First-principles data

| Crystal | System | Theory | Remark | Initial-state O 1s binding-energy shift (relative to its element's mean in the defect-free film) [eV] | Initial-state O 1s binding-energy shift (relative to the same atom without the defect) [eV] |
|---|---|---|---|---|---|
| a-InGaZnO4 | O atom (bonded to 1 Ga and 2 Zn; 2.97 Å from the defect) at interstitial H (charge +1; as a hydroxyl; nearest metals Ga at 2.4 Å, In at 2.6 Å, Ga at 2.8 Å, Ga at 2.9 Å and Zn at 3.0 Å) | DFT-r2SCAN | not checked against measurements; a learned potential made the glass; includes a lasting rearrangement of the glass; without the cell's charged background, about 0.2 eV higher per unit of positive charge; with the core hole its sign may differ | -0.10 | 0.08 |